Calculated properties

1T-HfS2 (P-3m1), sheet, 2 layers / PBE / electron effective mass: 0.45 mₑ
C54 TiGe2 (001) (Fddd, #70), 4.4 Å thick film / PBEsol / WF: 3.88 eV
ordered Si2.5Ge0.5C2 (Cm, #8), As_C (site 3 of 4), 1 of 12 replaced / SCAN / density of states within about 0.4 eV of the Fermi energy: 0.123 states/eV per atom
beta-Si3N4 (0001) (P63/m, #176), 7.3 Å thick film / PBEsol / ionization energy: 5.83 eV
TaWC (11-20) (P3m1, #156), 9.2 Å thick film / PBE / WF: 3.97 eV
TiVWNbO8 (Pmmm) / PBE+U / calculated band-gap energy: 0.00 eV
Pt3CuAl4 (R3, #146), Ge_Al (next to 1 Cu and 6 Pt), 1 of 16 replaced / PBEsol / energy of substitution: 1.65 eV
InGaSe2 (R3m), sheet, 2 layers / SevenNet-0+D3(BJ) (machine-learned potential) / energy of cleavage: 0.30 J/m^2
In2Si2O7 (C2/m), (110) surface, 5.2 Å film / PBE+D3 / ionization energy: 7.08 eV
ordered BaZr0.5Ti0.5O3 (Fm-3m, #225) / PET-MAD-S 1.6 (machine-learned potential) / mean atomic volume: 13.7 Å3/atom
L10 CoPt (110) (P4/mmm, #123), 9.4 Å thick film / PBEsol / average distance from each atom to its closest neighbor: 2.574 Å / slab thickness between the outermost nuclei: 7.489 Å / shortest interatomic distance: 2.550 Å
NiFe (10-10) (R-3m, #166), 5.7 Å thick film / PET-OMat-S (machine-learned potential) / surface energy per unit area: 2.33 J/m^2
AlB2N3 (100) (I-4m2, #119), 6.8 Å thick film / PW91 / ionization energy: 5.38 eV
ordered AlAs0.5Sb0.5 (P-4m2, #115), P_Sb, 1 of 8 replaced / PBEsol / cell length a: 4.156 Å / lattice parameter c: 5.883 Å / mean distance between the dopant and its 4 nearest neighbours: 2.402 Å / change in cell volume per atom: -2.299 %
GeSe2, Bi_Ge in a sheet, 1 of 12 replaced / PBE / cell length a: 3.661 Å / z_max − z_min of the atomic positions: 3.175 Å / mean distance between the dopant and its 6 nearest neighbours: 2.876 Å / ΔA_atom/A_atom: 1.872 %
Ru3IrO8 (C2/m), neutral Ru vacancy (site 2 of 2), 24-atom cell / r2SCAN / density of states within about 0.4 eV of the Fermi energy: 0.580 states/eV per atom
EuGe2-type BaSi2 (11-20), 4.1 Å thick film / LDA (remark: doubtful) / density of states within about 0.2 eV of the Fermi energy: 0.472 states/eV per atom
In2Al2N3P (010) (Cm, #8), 8.8 Å thick film / r2SCAN / calculated min. direct gap: 1.220 eV
ordered LaMg1.5Cd2.5 (Amm2, #38) / PET-MAD-S 1.6 (machine-learned potential) (remark: doubtful: the cell and its end members may not have kept one structure) / mixing enthalpy with respect to I4/mmm LaCd4 and I4/mmm LaMg4: -42.05 meV/atom
VNiSi (F-43m, #216) / PBE (remark: without LO-TO splitting) / highest-frequency Γ mode without LO–TO splitting: 322 cm^-1
ordered GaP0.25As0.5Sb0.25 (010) (Cm, #8), 8.2 Å thick film / PET-OMat-S (machine-learned potential) / surface energy per unit area: 0.50 J/m^2
ordered Hf0.5Zr0.5O2 (010) (P21/c, #14), 7.3 Å thick film / LDA / ionization energy: 7.62 eV
ScInGa2O6 (Cm, #8) / PBEsol / mixing enthalpy with respect to C2/m InGaO3 and C2/m ScGaO3: 5.612 meV/atom
Li2MgMn3O8 (R-3m, #166), neutral Mn_Li, supercell of 28 atoms / PBE / average outward relaxation of the first-neighbor shell around the defect: -0.012 Å / maximum host-atom displacement: 0.085 Å